| compound | method | binding energy between the layers [meV/Å²] | interlayer spacing [angstrom] | interfacial dipole [eV] |
|---|---|---|---|---|
| monolayer tin diselenide stacked on monolayer titanium nitride bromide | r2SCAN+rVV10 | 11.2 | 3.48 | 0.0193 |
| MgCl2 on ZrNI | r2SCAN+rVV10 | 11.1 | 3.62 | -0.0618 |
| WTeS on Mo0.75W0.25S2 | r2SCAN+rVV10 | 17.9 | 3.37 | 0.0210 |
| MgCl2 on PtSe2 | r2SCAN+rVV10 | 10.4 | 3.43 | -0.158 |
| monolayer MoSi2N4 stacked on monolayer Mo0.75W0.25S2 | r2SCAN+rVV10 | 20.2 | 3.35 | -0.120 |
| monolayer antimonene stacked on monolayer ZnPS3 | r2SCAN+rVV10 | 11.8 | 3.73 | 0.0941 |
| SnS2 on PbBi2Te4 | r2SCAN+rVV10 | 13.2 | 3.41 | 0.170 |
| BiITe on HgI2 | r2SCAN+rVV10 | 9.21 | 3.70 | -0.0325 |
| monolayer platinum diselenide stacked on monolayer antimonene | r2SCAN+rVV10 | 13.1 | 3.58 | 0.133 |
| monolayer cadmium bromide stacked on monolayer WSeTe | r2SCAN+rVV10 | 12.6 | 3.74 | -0.0459 |
| monolayer magnesium bromide stacked on monolayer In2Se3-down | r2SCAN+rVV10 | 9.90 | 3.61 | -0.0435 |
| monolayer Sb2Te2Se stacked on monolayer germanium monosulfide | r2SCAN+rVV10 | 18.2 | 3.37 | -0.0500 |
| monolayer WTeSe stacked on monolayer Mo0.5W0.5S2 | r2SCAN+rVV10 | 17.7 | 3.48 | -0.0130 |
| SnS2 on WS2 | r2SCAN+rVV10 | 15.0 | 3.40 | -0.00849 |
| BiTeI on ZrSeS | r2SCAN+rVV10 | 11.6 | 3.51 | -0.0657 |
| monolayer lanthanum oxychloride stacked on monolayer MoSTe | r2SCAN+rVV10 | 13.2 | 3.62 | -0.0545 |